Calculated properties

When SrPb2SnTe3S (Pm) (uniaxial [100] strain of +1%) is calculated with PBEsol (remark: doubtful), the hole effective mass (harmonic mean over directions) is 0.125 m0.
We ran r²SCAN+rVV10 on PbSnS2 (Amm2) (under biaxial strain of +1% in the (001) plane, other dimensions fixed) and found that its hole effective mass (harmonic mean over directions) is 0.226 m0, its energy difference ΔE with respect to the unstrained lattice is 2.064 meV per atom and its avg. in-plane stress (+ = tension) is 1.302 GPa.
We ran rSCAN on La2NiCdO6 (R-3) and found that its hole effective mass (harmonic mean over directions) is 1.820 m0.
We ran LDA on C7H8N4Se (P2_1) (remark: doubtful) and found that its hole effective mass (harmonic mean over directions) is 3.441 m0.
When C6Cl8O4 (P-1) is calculated with LDA (remark: doubtful), the hole effective mass (harmonic mean over directions) is 4.767 m0.
When C14H14Cl2N2O4Pt (C2/c) (4.5 GPa) is calculated with rVV10 (remark: doubtful), the hole effective mass (harmonic mean over directions) is 3.859 m0.
We ran r2SCAN on palmierite-type Ba3V2O8 and found that its hole effective mass (harmonic mean over directions) is 2.239 m0.
We ran PBEsol+D3(BJ)-ATM on Xe (Im-3m) (remark: doubtful) and found that its hole effective mass (harmonic mean over directions) is 1.290 m0.
When C10H10F6ClN2P (C2/m) (+3% shear strain between [100] and [010]) is calculated with r²SCAN+rVV10 (remark: doubtful), the hole effective mass (harmonic mean over directions) is 6.306 m0.
When CuCd2GaS4 (Pmn2_1) is calculated with PBEsol, the hole effective mass (harmonic mean over directions) is 0.389 m0 and the median energy of optical excitations is 5.115 eV.
We ran HSEsol on CCl3F3Ge (C2/m) (remark: doubtful) and found that its hole effective mass (harmonic mean over directions) is 4.644 m0.
We ran PBEsol+D3(BJ) on C6H6N2O2 (Pna2_1) and found that its hole effective mass (harmonic mean over directions) is 4.216 m0.
We ran mBJ on Li8SnPbO8 (Amm2) (with the lattice vectors of Li8SnGeO8) and found that its hole effective mass (harmonic mean over directions) is 1.553 m0.
We ran SCAN on SrB2O4 (Cccm) and found that its hole effective mass (harmonic mean over directions) is 2.220 m0 and its median energy of optical excitations is 14.31 eV.
When BaCa3S4 (Cmmm) is calculated with PBEsol, the hole effective mass (harmonic mean over directions) is 0.499 m0, the shear modulus (VRH average) is 35.17 GPa, the aggregate Young's modulus Y (VRH) is 87.37 GPa, the Poisson's ratio from the Hill-averaged bulk and shear moduli is 0.242 and the polycrystalline longitudinal elastic wave velocity vl is 5.669 km s⁻¹.
When Bi2TlS4Cl (C2/m) (1.5 GPa) is calculated with mBEEF (remark: doubtful), the hole effective mass (harmonic mean over directions) is 0.620 m0.
When Ba2TlPCl2 (P-6m2) (+4.5% biaxial strain in the (0001) plane) is calculated with r2SCAN (remark: doubtful), the hole effective mass (harmonic mean over directions) is 2.848 m0.
When Li3YAs2 (P-3m1) is calculated with MGGAC, the hole effective mass (harmonic mean over directions) is 0.340 m0.
When Na8Mo2N4SO3 (P1) is calculated with r2SCAN (remark: doubtful), the hole effective mass (harmonic mean over directions) is 6.500 m0.
When Ca3Y3As2PS3 (Cm) is calculated with r2SCAN, the hole effective mass (harmonic mean over directions) is 0.432 m0.
We ran r2SCAN on Cs2PdF6 (Fm-3m) (with the lattice vectors of Fr2PdF6) (remark: doubtful) and found that its hole effective mass (harmonic mean over directions) is 7.376 m0.
When Ge3Si3N8 (R3) (+1.5% uniaxial strain along [0001]) is calculated with LDA (remark: doubtful), the hole effective mass (harmonic mean over directions) is 1.276 m0.
We ran TM on RbBiS2 (R3m) (remark: doubtful) and found that its hole effective mass (harmonic mean over directions) is 1.801 m0.
When C32H22CuN8O4S4 (P1) (2 GPa) is calculated with rVV10+SOC (remark: doubtful: the gap is so narrow that the bands may be inverted), the hole effective mass (harmonic mean over directions) is 2.091 m0.
We ran r2SCAN on MgPbSnS3 (P3m1) and found that its hole effective mass (harmonic mean over directions) is 0.236 m0, its shear modulus (VRH average) is 32.96 GPa, its aggregate Young's modulus Y (VRH) is 84.49 GPa, its single-crystal elastic constant C11 is 99.94 GPa and its single-crystal elastic constant C12 is 43.03 GPa.
When Cs2PdHg2Cl8 (C2/m) is calculated with M06-SX (remark: doubtful), the hole effective mass (harmonic mean over directions) is 4.567 m0.
We ran PBEsol on SrZrTi2O7 (C2) (remark: doubtful) and found that its hole effective mass (harmonic mean over directions) is 3.031 m0.
We ran PBEsol on Sr3SnHf2O9 (P4/mmm) (at 1.5 GPa) (remark: doubtful: two programs disagree under PBEsol) and found that its hole effective mass (harmonic mean over directions) is 1.313 m0.
We ran LDA on Kr (P63/mmc) and found that its hole effective mass (harmonic mean over directions) is 1.483 m0.
When KNaZnCdSbP (P3m1) is calculated with LDA (remark: doubtful: the gap is so narrow that the bands may be inverted), the hole effective mass (harmonic mean over directions) is 0.112 m0.
When Cu3AuS2 (R32) is calculated with SG4, the hole effective mass (harmonic mean over directions) is 1.173 m0, the single-crystal elastic constant C11 is 117.8 GPa, the single-crystal elastic constant C12 is 91.40 GPa, the single-crystal elastic constant C13 is 35.02 GPa and the single-crystal elastic constant C33 is 93.62 GPa.
When LiTiIrSn (F-43m) is calculated with optPBE-vdW, the hole effective mass (harmonic mean over directions) is 0.816 m0, the shear modulus (VRH average) is 63.47 GPa, the aggregate Young's modulus Y (VRH) is 165.5 GPa, the single-crystal elastic constant C11 is 191.8 GPa and the single-crystal elastic constant C12 is 114.6 GPa.